{"formula": "ScNiCu", "sg": "Imma", "xc": "PBEsol", "density of states N(E) averaged over approximately E_F ± 0.2 eV [states/eV per atom]": 0.590, "VRH shear modulus G [GPa]": 64.93, "aggregate Young's modulus Y (VRH) [GPa]": 168.8, "Drude plasma energy ħω_p averaged over directions [eV]": 3.914, "direction-averaged ρλ [10⁻¹⁶ Ω m²]": 12.76, "ν_H": 0.300}
{"formula": "Cd7S2Se3Te2", "sg": "R3m", "xc": "Stillinger-Weber (force field)", "bulk elastic modulus [GPa]": 51}
{"formula": "Cd2Zn2S3Se", "sg": "Pm", "xc": "PBEsol", "atomic volume [Å3/atom]": 22.6}
{"formula": "TaCu2Al", "sg": "Cmmm", "xc": "LDA", "density of states N(E) averaged over approximately E_F ± 0.4 eV [states/eV per atom]": 0.510}
{"formula": "Ni6SnPb", "sg": "Cmmm", "xc": "PBEsol", "enthalpy of formation [eV per atom]": -0.03}
{"formula": "CsSnS3", "sg": "P-1", "measured": "density = 3.78 g/cm³ (triclinic, single crystal, X-ray density)", "xc": "PBEsol", "unit-cell parameter a [Å]": 6.745, "unit-cell parameter b [Å]": 7.441, "c [Å]": 7.632, "calculated density [g/cm3]": 3.705, "mean nearest-neighbour distance [Å]": 2.569, "average nearest-neighbor distance for sulfur atoms [Å]": 2.316}
{"formula": "SnFe3Ge2", "sg": "P6/mmm", "case": "-1.5% [11-20] uniaxial strain", "xc": "SevenNet-l3i5 (machine-learned potential)", "E(ε) − E(0) [meV atom⁻¹]": 1.533, "tension-positive uniaxial stress [GPa]": -2.200}
{"formula": "PdZn", "sg": "C2/m", "xc": "PBEsol", "density of states N(E) averaged over approximately E_F ± 0.2 eV [states/eV per atom]": 0.271, "mean Fermi speed [10⁵ m/s]": 8.899}
{"formula": "MgCdSi2SbAs3", "sg": "P1", "xc": "r2SCAN", "electron band mass [m₀]": 0.16}
{"formula": "Pb3S2Se", "sg": "P-3m1", "xc": "LDA", "enthalpy of formation [eV per atom]": -0.59}
{"formula": "La6P2Se3S", "sg": "C2", "xc": "PBEsol", "enthalpy of formation [eV per atom]": -1.96}
{"formula": "VF5", "sg": "Cc", "xc": "LDA", "theoretical direct gap E_g,dir [eV]": 3.382}
{"formula": "YInSc2Ga2N6", "sg": "Cm", "xc": "BEEF-vdW", "atomic volume [Å3/atom]": 12.9}
{"formula": "ZrTiAg", "sg": "I4mm", "xc": "PET-OMat-S (machine-learned potential)", "VRH shear modulus G [GPa]": 38.88, "aggregate Young's modulus Y (VRH) [GPa]": 103.2, "elastic constant C11 [GPa]": 159.4, "elastic constant C12 [GPa]": 41.95, "elastic constant C13 [GPa]": 91.37, "elastic constant C33 [GPa]": 133.3}
{"formula": "Cs5AgI4", "sg": "I4/mmm", "xc": "r2SCAN", "remark": "doubtful: differences from other cells or methods may come from unequal k-meshes, smearings or other settings", "direction-averaged optical dielectric constant": 2.956}
{"formula": "hcp ruthenium", "sg": "P6_3/mmc", "case": "+3% [0001] uniaxial strain", "xc": "PBEsol", "density of states N(E) averaged over approximately E_F ± 0.2 eV [states/eV per atom]": 0.818, "mean Fermi speed [10⁵ m/s]": 6.477, "tension-positive uniaxial stress [GPa]": 18.02}
{"formula": "SrBi2SnO6", "sg": "R3", "case": "4 GPa", "xc": "r2SCANh", "theoretical direct gap E_g,dir [eV]": 4.075}
{"formula": "γ-silicon nitride", "sg": "Fd-3m", "measured": "band gap = 4.8 eV (c (cubic))", "xc": "PBE0", "theoretical energy band gap [eV]": 5.56}
{"formula": "Nb4Mo3Pt", "sg": "Pmmm", "xc": "GAM", "atomic volume [Å3/atom]": 16.9}
{"formula": "In2Ga2AlSb5", "sg": "R3m", "xc": "LDA", "atomic volume [Å3/atom]": 30.3}
{"formula": "Ga4PAs2Sb", "sg": "P-4m2", "xc": "r2SCAN", "orientationally averaged effective hole mass (harmonic average) [m₀]": 0.124}
{"formula": "Cu4SiGeSe6", "sg": "Cm", "xc": "r2SCAN", "atomic volume [Å3/atom]": 21.2}
{"formula": "InGaSe2", "sg": "P3m1", "xc": "rVV10", "lowest optical-branch frequency at the BZ center (negative for an imaginary mode) [cm-1]": 19.06}
{"formula": "Ca2PdAuP2", "sg": "P-6m2", "xc": "rVV10", "atomic volume [Å3/atom]": 21.0}
{"formula": "HfGeO4", "sg": "Cmmm", "case": "+3% biaxial strain in the (001) plane", "xc": "MACE-MPA-0 (machine-learned potential)", "lowest optical-branch frequency at the BZ center (negative for an imaginary mode) [cm-1]": 139.6}
{"formula": "Au4CuSi", "sg": "Cmmm", "xc": "HSE06", "density of states N(E) averaged over approximately E_F ± 0.2 eV [states/eV per atom]": 0.261}
{"formula": "SrGaBS4", "sg": "P4/nbm", "xc": "HSE06", "theoretical direct gap E_g,dir [eV]": 3.659, "VRH shear modulus G [GPa]": 21.78, "aggregate Young's modulus Y (VRH) [GPa]": 55.26, "elastic constant C11 [GPa]": 59.06, "elastic constant C12 [GPa]": 24.59, "elastic constant C13 [GPa]": 18.38}
{"formula": "Au3Si", "sg": "Pmmm", "xc": "MACE-MPA-0 (machine-learned potential)", "atomic volume [Å3/atom]": 17.7}
{"formula": "CdHg2Zn3S6", "sg": "P3m1", "xc": "r2SCAN", "remark": "doubtful", "orientation-averaged phonon thermal conductivity at 300 K [W/mK]": 1.292, "phonon thermal conductivity along the c-axis at 300 K [W/mK]": 0.511, "isotropic average of the lattice thermal conductivity tensor at 300 K in the absence of isotopic disorder [W/mK]": 1.313}
{"formula": "SrN6", "sg": "Fddd", "xc": "SCAN+rVV10", "atomic volume [Å3/atom]": 14.5}
{"formula": "CaTiPd2", "sg": "P4/mmm", "xc": "RPA@r2SCAN", "enthalpy of formation [eV per atom]": -0.56}
{"formula": "D019 MoIr3", "case": "-1.2% biaxial strain parallel to (11-20)", "xc": "LDA", "density of states N(E) averaged over approximately E_F ± 0.2 eV [states/eV per atom]": 0.589}